Calculated properties

PbC2N2H7I2Br (P1) | HSE06 with spin-orbit coupling | linear spin-splitting coefficient at the valence band maximum (HSE06): 0.41 eV Å | HSE06 linear spin-splitting constant α_CBM: 1.68 eV Å | HSE06 overall share of conduction-band-edge spins along a single axis: 55 % | HSE06 lowest direct band gap minus fundamental band gap, both including spin–orbit coupling: 0.00 eV | overall uniaxial spin fraction at the valence band maximum in HSE06: 55 % | valley splitting at the valence band maximum (HSE06): 0.000 meV